Computed values

| Crystal | Symmetry | Case | Functional | Electronic density of states near the Fermi level (within about 0.4 eV) [states/eV per atom] |
|---|---|---|---|---|
| TaW5Mo2 | I4/mmm | neutral W-on-Mo antisite, 32-atom cell | r²SCAN | 0.403 |